Simulation summary

With HSE, we obtain for K2Rb2SeSO6 (P3m1) a computed band-gap energy of 5.68 eV.
Calculations on Rb₂TlI₃ (Immm) ((001)-plane biaxial strain: -1.5%) with GW (G₀W₀@HSE06) yield a computed band-gap energy of 5.47 eV.
Calculations on LaMg₂Ag₄ (I4/mmm) with HSE yield a computed band-gap energy of 0.00 eV.
With r²SCAN0, we obtain for PbFCl-type SrFI (lattice parameters set to BaFI values) a computed band-gap energy of 6.15 eV.